DFT results

Formula  Space group  System  Functional  Remark  γ_surf [J/m2]
orthorhombic N1 Pt1 Zr3  Cmcm  (1 1 0) slab, slab thickness = 12.8 Å  HSE  doubtful: it includes the strain energy of another functional's geometry  2.12
tetragonal Al2 Co2 Cu1  I4/mmm  (1 1 0) slab, slab thickness = 4.0 Å  GGA-PBEsol  -  1.82